Computed values

According to r²SCAN, quasi-harmonic to first order, wurtzite aluminum phosphide has a r2SCAN-calculated average linear thermal expansivity at T = 300 K of 3.5 ×10⁻⁶ K⁻¹, an average linear thermal expansion coefficient from 300 to 1000 K calculated with r2SCAN of 4.5 ×10⁻⁶ K⁻¹ and a Grüneisen γ (300 K, r²SCAN) of 0.56. Experiment gives AlP (zinc blende, F-43m) a linear thermal expansion coefficient of 4.5 10⁻⁶/K.
According to r2SCAN meta-GGA, ThSc$_2$W$_2$Al$_{18}$ [Fd$\bar{3}$m, cubic] has a total magnetic moment per atom of 0.00 μB per atom.
At the HSE06 hybrid DFT level, K$_3$Na$_3$(NO$_2$)Br$_5$ [P1, triclinic] shows a calculated lowest direct bandgap of 4.64 eV.
At the r²SCAN+rVV10 level, Ca$_3$AlSb$_3$ [Pnma, orthorhombic] shows a total magnetic moment per atom of 0.00 μB per atom.
At the r2SCAN meta-GGA level, RbLuF4 [Pmma] shows a total magnetic moment per atom of 0.00 μB per atom.
At the the Bethe-Salpeter equation (on r²SCAN's bands, from G0W0's gap) level, rubidium disilicate [C2/c, monoclinic] (gap: G0W0) shows a calculated energy of the lowest optically active exciton (with E$_g$ from G0W0) of 6.59 eV.
According to r2SCAN meta-GGA, Th2TiIr3Al8 [Cmcm] (remark: the magnetic order is undecided) has a largest site-resolved magnetic moment of 0.65 μ_B, a magnetization of 0.05 T, an absolute value of the spin polarization at E$_F$ of 67 % and a ferromagnetic stabilization energy relative to the lowest competing magnetic order of 2 meV per magnetic atom.
According to r²SCAN+rVV10, 3R β-copper(I) thiocyanate [R3m, rhombohedral] has a density ρ of 3.04 g/cc, an E$_{compound}$ − E$_{competing}$ phases of 302 meV/atom and an E$_{coh}$ of 4.78 eV/atom. When CuSCN (phase not stated) is measured, the density is 2.85 g/cm³ (288 to 298 K).
At the r²SCAN, averaged at 300 K level, PdZr$_2$SeS$_3$ [Pm, monoclinic] shows a direction-averaged hole mass of 0.88 mₑ.
At the HSE06 hybrid DFT level, BaPtSe [Cmcm] shows an atomic volume of 29.0 Å³/atom.
At the HSE06 hybrid DFT level, Cs$_2$Se$_3$ [Imm2, orthorhombic] shows a calculated lowest direct bandgap of 2.04 eV.
At the HSE06 hybrid DFT level, CsAsO2 [C2/m] shows a calculated lowest direct bandgap of 3.21 eV.
According to r2SCAN meta-GGA, LuPd$_2$Au [P4$_2$/mmc, tetragonal] has an unscreened plasma frequency ω$_p$ from the r²SCAN functional of 2.99 eV, a r2SCAN resistivity of a square wire of width 8 nm at 300 K of 31.8 μΩ-cm, an electrical resistivity due to phonon scattering at 77 K, calculated with Ziman's formula and the r2SCAN functional of 2.85 μΩ-cm, a phonon-limited (1/ρ)(dρ/dT) at T = 300 K from r2SCAN of 0.35 % per K, a Drude scattering time τ at 300 K of 37.5 fs and a ρ$_{max}$/ρ$_{min}$ over crystal directions in r2SCAN of 1.16.
According to r2SCAN meta-GGA, KMgBO$_3$ [P2$_1$3, cubic] has a high-frequency dielectric constant ε$_∞$ of 2.37, a lowest optical phonon frequency at Γ of 102 cm^-1, a highest zone-centre vibrational frequency including the LO shift of 1393 cm^-1 and a mean infrared-active phonon frequency of 195 cm^-1.
According to r²SCAN+U, tungsten trioxide [C2, monoclinic] has a total magnetic moment per atom of 0.00 μB per atom.
According to GGA-PBEsol, CaYPo$_2$ [R$\bar{3}$m, rhombohedral] has a density ρ of 7.17 g/cc and a Fermi-level density of states of 0.46 per eV per atom.
According to r2SCAN meta-GGA, LiTi3N4 [Pm-3m] has an atomic volume of 9.1 Å³/atom.
At the Boltzmann equation in PET-MAD, on a structure that the potential relaxed and DFT didn't level, HfTiS6 [P21/m] (temperature: 300) shows a relative weight of the Wigner coherence term in κ$_{lat}$ at 300 K (BTE with an ML interatomic potential) of 2 %, a MLIP-BTE ratio of four-phonon to total scattering for heat-conducting modes at T = 300 K of 7 % and a thermal-conductivity-weighted median phonon mean free path at 300 K from the BTE with a machine-learning interatomic potential of 49.7 nm.
According to PET-MAD, harmonic, on a structure that the potential relaxed and DFT didn't, NaCa$_4$LaN$_2$ [R$\bar{3}$m, rhombohedral] has a MLIP-predicted lowest ω$_{opt}$(Γ) (< 0 if imaginary) of 39 cm^-1, a MLIP highest zone-center phonon frequency without the non-analytical correction of 461 cm^-1, a lowest phonon frequency at cell-doubling wavevectors from a machine-learning potential (negative if imaginary) of 12 cm^-1, a wavenumber of the largest imaginary mode from a machine-learned force field (written as negative, 0 if absent) of 0 cm^-1, a maximum phonon frequency (machine-learning potential) of 461 cm^-1 and an average phonon frequency from a machine-learning interatomic potential of 186 cm^-1.
According to r2SCAN meta-GGA, Ga$_4$Al$_2$O$_9$ [C2/m, monoclinic] has a density ρ of 5.25 g/cc, an E$_{compound}$ − E$_{competing}$ phases of 3 meV/atom and an E$_{coh}$ of 5.43 eV/atom.
According to time-dependent LDA, ZrOs$_2$ [P6$_3$/mmc, hexagonal] has an energy of the dominant peak in the electron energy-loss spectrum from time-dependent DFT of 23.4 eV.
At the r²SCAN+rVV10 level, CsPdPtSe$_3$ [C2/m, monoclinic] (remark: without LO-TO splitting) shows a highest-frequency Γ mode without LO–TO splitting of 242 cm^-1.
According to GGA-PBEsol, Cs3NbO4 [I-43m] has a calculated E$_{gap}$ of 4.28 eV.
At the r²SCAN+rVV10 level, CsHg$_2$AsI$_2$ [P$\bar{4}$m2, tetragonal] shows an atomic volume of 37.8 Å³/atom.